DFT results

Calculations on the (100) surface of Ru2Ge3 (P-4c2) (ending in Ge over 2 Ru, from the bulk band edges) with HSE yield a CBM depth below vacuum of 3.7 eV.